DFT results

crystal, symmetry, method, electronic density of states at the Fermi level N(E_F) [per eV per atom]
SrPt2SnSi, P4/nmm, r2SCAN, 0.42
MgTi2S4, C2/m, r2SCAN, 0.25
Ba2GaSnS5, Cmc21, r2SCAN+rVV10, 0.32
BaPdScSe3, P21/m, r2SCAN+rVV10, 0.44
RuIr5Ga6, Immm, r2SCAN, 0.15
ScHfMn4, F-43m, r2SCAN, 0.63
Sc2WRu5Si2, P4/mbm, r2SCAN, 0.083
Y6Sn2BiTe3, C2/m, r2SCAN+rVV10, 0.20
Sr2PtSi3, Fmmm, r2SCAN, 0.35
Heusler ErCu2In, -, r2SCAN, 0.32
NiGeAsO6, P-31c, r2SCAN+U, 0.30
Ca3Au2In3, P-62m, r2SCAN, 0.42
LaRu2PdGa4, R-3m, r2SCAN, 0.53
MoNiRh, Imm2, r2SCAN, 0.71
Ca3Si2N2, P21/m, r2SCAN, 0.14
Ti5Rh, Cmmm, r2SCAN, 0.86